According to PBEsol+DMFT, Mn<sub>4</sub>Pt<sub>3</sub> in R3 (remark: not the ground state) has a largest screened d-shell local moment in the paramagnetic phase of 3.683 Bohr magnetons and a max. d-shell μ<sub>inst</sub> of 3.824 Bohr magnetons.
According to HSE06+D3(BJ), C<sub>6</sub>F<sub>4</sub>S<sub>4</sub> in P2<sub>1</sub>/c has a volume of 15.7 Å³ per atom.
At the HSE level, B<sub>3</sub>CFeMn<sub>3</sub> in Pm (+0.8% biaxial strain in the (001) plane) (remark: doubtful: it relaxed to a cell whose proportions differ from the given one's by over 8%) shows a computed band gap of 0.00 eV.
According to HSE, AuSbTe<sub>2</sub> in Cmmm has a volume of 26.8 Å³ per atom.
At the PET-OMat-S (machine-learned potential) level, Fe<sub>3</sub>Ga<sub>4</sub>Mn in P4/mmm shows a bulk modulus K of 142 GPa.
According to HSE06+D3, alpha-F<sub>2</sub>Kr (at 2 GPa) has an average electron effective mass of 0.99 m_e.
At the r²SCAN level, GaHf<sub>4</sub>S<sub>8</sub> in F-43m (on the lattice of Ti4GaS8) shows a Poisson's ratio (Voigt–Reuss–Hill average) of 0.352, a longitudinal wave velocity of the polycrystalline aggregate of 4.811 km/s, a v<sub>t</sub> (polycrystal) of 2.300 km/s and a Debye temperature derived from elastic moduli of 288.2 K.
At the mBEEF level, Hg<sub>2</sub>Pb<sub>3</sub>Se<sub>5</sub> in R-3m (remark: doubtful: it includes the strain energy of another functional's geometry) shows an E<sub>f</sub> of -0.30 eV per atom.
At the HSE level, Co<sub>4</sub>Ga in I4/m (-2.4% biaxial strain in the (001) plane) shows a magnetization M of 1.32 μB/atom.
According to GGA-PBEsol, As<sub>2</sub>CdRb<sub>2</sub>Zn in P-4m2 has an E<sub>f</sub> of -0.38 eV per atom.
According to PBEsol+D3, AgAuCl<sub>5</sub>FRb<sub>2</sub> in Fmm2 has a volume of 25.5 Å³ per atom.
At the PET-OMat-S (machine-learned potential) level, C<sub>2</sub>HfMo<sub>3</sub>N<sub>2</sub> in R-3m (remark: without LO-TO splitting) shows an ω<sub>max</sub>(Γ) of 648 cm^-1.